* mercury zinc selenide (Hg₃Zn₄Se₇) [R3]: HSE ρ_calc 6.550 g/cc, mean nearest-neighbor separation 2.511 Å, unit-cell edge length a 11.03 Å, c-axis length 10.22 Å, ⟨d⟩ from the Hg site to its 4 NNs 2.660 Å